rev-vdW-DF2 gives the band of the symmetric Si-O stretch of O bonded to two Si (mixed with the Si-C stretch of CH2 bonded to C and Si; skeletal bend at Si bonded to C and three O; one mode per cell) at the reacting site after the step O-H* + Si(nPr)(OMe)3 → O-Si(nPr)(OMe)2* + MeOH on (101)-oriented alpha-cristobalite SiO2 with 4.9 Q3 Si-OH surface sites per nm² (computational cell 1.6 nm² in area) (remark: the product may have lower forms) a mean length of the stretching bonds of 1.629 Å.